Calculated properties

r²SCAN+rVV10 run on Mo(110) substrate with a pseudomorphic Al coating finished: lower principal misfit strain (positive if stretched) (against its own fcc (111)) = -9.0 %, higher principal misfit strain (positive if stretched) (against its own fcc (111)) = 11.4 %, biaxial misfit strain (positive if stretched) (against bcc (110) at the same volume per atom) = -0.7 %